{"formula": "O site occupied by F in a stack of amorphous ZrO₂ between two TiN(001) contacts", "case": "2.0 Å from the electrode's outer plane at interface 1, at a site bonded to 1 Ti + 3 Zr, 8.6×10¹³ per cm²", "xc": "LAK", "remark": "one site in one model; includes another atom's leaving its site; includes a wider rearrangement of the stack; not checked against measurements", "formation energy at the metal gate Fermi level, chemical potentials from F₂ and O₂ molecules [eV]": -0.62}
{"formula": "La on Si's site in a stack of amorphous SiO2 between Ru(0001) electrodes with 1.1 more O per nm²", "case": "2.8 Å from the electrode's outer plane at interface 1, at a site bonded to 4 O, 10.5×10¹³ per cm²", "xc": "PBEsol", "remark": "one site in one model; includes another atom's leaving its site; not checked against measurements", "formation energy at the electrode's Fermi level (against double hcp La and Si) [eV]": -1.93}